Calculated properties

At the PBEsol level, Al substituting for Si (site 4 of 5) in Ta2W2Ge3Si5 [Pm] (20% Al) shows a density of states within about 0.4 eV of the Fermi level of 0.297 states/eV per atom.